Computed values

Ge in the Σ5 (001) twist grain boundary of FCC Rh, substitutional at the most compressed Rh site, one solute per 0.72 nm²
functional: r2SCAN
remark: this method missed its lab check
segregation energy ΔE_seg from a bulk Rh substitutional site (negative if bound): -0.01 eV

interfacial Zn in the Rh(111)/N-TaN(0001) coincidence interface (N-terminated TaN, WC structure type), interfacial solute density of one atom per 1.00 nm², 16:13 surface cells in coincidence at 13.9°, TaN side strained by 1.5% and 1.5%
functional: RPBE
remark: not checked against measurements; an idealized interface, with no sites tried inside the TaN
ΔE_seg for the most stable segregation site, bulk Rh substitutional reference (negative = attractive): -0.46 eV